DFT results

r²SCAN molecular dynamics gives the recoil ejection of Cl from the surface of (2×1)-reconstructed Si(100) surface with one H per dimer atom, of which 6.8 per nm² are then replaced with Cl (kick along the outward normal to the Cl atom, which has 1 Cl-Si bond to the surface and is outermost, 1.18 nm² cell at 0 K, one trajectory after a recoil of 5.111 eV) a kinetic energy of the Cl along the normal (at 10.13 fs) of 4.11 eV, a kinetic energy of the Cl along the normal (at 22.51 fs) of 2.72 eV, a kinetic energy of the Cl along the normal (at 38.02 fs) of 1.60 eV, a kinetic energy of the Cl along the normal (at 58.61 fs) of 0.84 eV and a kinetic energy of the Cl along the normal (at 82.46 fs) of 0.54 eV.